1. bare Mo(110), F atom (bonded to C, and to Mo of the surface; F-C 1.54 Å, F-surface Mo 2.28 Å) of intact adsorbed hexafluorobutadiene, coverage 0.89 per nm²: r2SCAN on r2SCAN+rVV10 geometries (remark: at best metastable, as a reacted form is lower) net Bader charge of the fluorine atom in the ground state -0.62 e, atoms-in-molecules (AIM) charge on F with the core vacancy present and its charge counted -0.01 e, Bader electrons gained by the adsorbate upon core-hole creation (overestimates the charge transfer) 0.69